Simulation summary

Crystal & Space group & Case & experiment & Theory & Remark & Result \\
\hline
In3AlP3Sb & R3m & +1.12% shear strain between [0001] and [11-20] & - & PET-OMat-S (machine-learned potential) & - & energy relative to the unstrained cell 0.270 meV/atom; shear stress 0.283 GPa \\
ZrVW2N2 & Amm2 & on the lattice of ZrTiW2N2 & - & PBEsol & - & calculated band gap 0.00 eV \\
GaB2P3 & P3m1 & at 4 GPa & - & r2SCAN & without LO-TO splitting & highest zone-center phonon frequency 787 cm⁻¹ \\
Hg$_4$MgS$_5$ (mercury magnesium sulfide) & R3m & - & - & r2SCAN & without LO-TO splitting & highest zone-center phonon frequency 356 cm⁻¹ \\
Fe2Co & Cmmm & - & - & r2SCAN & - & density of states within about 0.2 eV of the Fermi level 0.343 states/eV per atom; spin polarisation near the Fermi level -23.65 %; largest spin moment on one atom 2.949 μB \\
Al$_2$NP & R3m & biaxial ε$_∥$ = -4.5%, (0001) plane & - & HSE06 & - & energy relative to the unstrained cell 51.72 meV/atom; mean in-plane stress, positive in tension -14.09 GPa \\
nickel disulphide & P$\bar{3}$m1 & - & - & PBEsol+DMFT & - & largest lasting moment of a d shell in the paramagnet 0.056 μB; largest instantaneous moment of a d shell 1.035 μB; mass enhancement of the quasiparticles 1.104 \\
emplectite (CuBiS$_2$) & - & - & band gap = 1.65 eV (approximate value) & r2SCAN+D3(BJ)-ATM & - & calculated smallest direct gap 0.886 eV \\
Ca$_2$AuP (calcium gold phosphide) & R3m & - & - & PBEsol & - & elastic constant C33 60.29 GPa; elastic constant C44 20.23 GPa; Poisson's ratio (Hill average) 0.305; longitudinal speed of sound in a polycrystal 3.697 km/s; transverse speed of sound in a polycrystal 1.960 km/s; elastic Debye temperature 220.3 K \\
Li$_2$CdZnAs$_2$ (lithium cadmium zinc arsenide) & R3m & cell parameters taken from Li$_2$CdZnP$_2$ & - & r2SCAN & - & mean distance to the nearest neighbour 2.517 Å; mean distance from the As site to its 8 nearest neighbours 2.560 Å \\
CsO$_3$Br & R3m & - & - & SevenNet-0 (machine-learned potential) & - & volume 21.7 Å³ per atom \\
Y$_4$AsSbBi$_2$ & P2/m & cell parameters taken from Sc$_4$AsSbBi$_2$ & - & PBEsol & without LO-TO splitting & highest zone-center phonon frequency 238 cm⁻¹ \\
InGa$_2$Zn intermetallic & P4/mmm & cell parameters taken from InGa$_2$Sn & - & OFR2 & doubtful & mean Fermi velocity 10.46 10⁵ m/s \\
BaCaSn2Te4 & P2/m & - & - & r2SCAN+SOC & - & formation energy -1.05 eV per atom \\
titanium orthosilicate & C222$_1$ & - & - & HSE06 & - & calculated band gap 5.95 eV \\
Al$_5$N$_2$PAs$_2$ & Cm & - & - & LDA & doubtful: it includes the strain energy of another functional's geometry & formation energy -0.74 eV per atom \\
Cs$_4$RbCuO$_2$Te & P4/mmm & [110]–[001] shear strain: +2.25% & - & r2SCAN+D3(BJ) & - & calculated smallest direct gap 0.974 eV \\
Cu$_3$Zn intermetallic & I4/mmm & - & Cu3Zn (phase not stated): formation enthalpy = -30.1 kJ/mol (298 K) & HSE06 & - & formation energy -0.08 eV per atom \\
Ca2AuO2Br & R-3m & - & - & LDA (VWN) & - & calculated smallest direct gap 2.791 eV \\
AgPtCu intermetallic & P4/nmm & - & - & r2SCAN & - & lowest optical phonon at the zone centre (negative if imaginary) 63.18 cm⁻¹ \\
ZrNbGe$_2$Sb$_2$ & P4mm & biaxial ε$_∥$ = -2%, (001) plane & - & HSE06 & without LO-TO splitting & highest zone-center phonon frequency 255 cm⁻¹ \\
SrZrSO$_6$ & P312 & - & - & PBEsol & - & lowest optical phonon at the zone centre (negative if imaginary) 43.08 cm⁻¹; mean electronic relative permittivity 3.764; long-wavelength refractive index (mean over directions) 1.940; birefringence (extraordinary less ordinary index) -0.265 \\
Ba$_2$PtAu intermetallic & Amm2 & pressure: 3 GPa & - & SevenNet-l3i5 (machine-learned potential) & - & lowest optical phonon at the zone centre (negative if imaginary) 45.55 cm⁻¹ \\
BaCaPBr & R3m & - & - & PBEsol & - & lowest optical phonon at the zone centre (negative if imaginary) 67.51 cm⁻¹; mean electronic relative permittivity 6.045; mean lattice thermal conductivity at 300 K 1.342 W/(m K); lattice thermal conductivity across the c axis at 300 K 1.559 W/(m K); lattice thermal conductivity along the c axis at 300 K 0.908 W/(m K); mean lattice thermal conductivity at 300 K with a single isotope of each element 1.348 W/(m K) \\
ZrTiZn intermetallic & I4mm & cell parameters taken from ZrTiAg & - & r2SCAN+SOC & - & density of states within about 0.2 eV of the Fermi level 1.124 states/eV per atom; mean Fermi velocity 2.615 10⁵ m/s \\
Zr$_2$SiGeO$_8$ & I$\bar{4}$m2 & biaxial ε$_∥$ = -1%, (110) plane & - & PBEsol & - & calculated smallest direct gap 4.903 eV \\
rock-salt ZrN & Fm-3m & - & band gap = 0 eV (NaCl type, a metal, no gap) & optPBE-vdW & - & calculated band gap 0.00 eV \\
MgBe$_2$ZnS$_4$ (magnesium beryllium zinc sulfide) & P$\bar{4}$2m & biaxial ε$_∥$ = +2%, (001) plane & - & GW (G0W0 from HSE06) & - & calculated band gap 4.96 eV \\
MoCdInF6 & P312 & - & - & PBEsol & - & volume 18.0 Å³ per atom \\
KNaCdS$_2$ (potassium sodium cadmium sulfide) & I$\bar{4}$m2 & - & - & r2SCAN & - & volume 25.7 Å³ per atom \\
Nb$_4$S$_5$Se$_3$ & Cm & cell parameters taken from Mo$_4$S$_5$Se$_3$ & - & LDA & - & density of states within about 0.4 eV of the Fermi level 0.715 states/eV per atom \\
Hf$_2$SiO & P6$_3$/mmc & biaxial ε$_∥$ = +1.5%, (0001) plane & - & PET-OMat-S (machine-learned potential) & without LO-TO splitting & highest zone-center phonon frequency 383 cm⁻¹ \\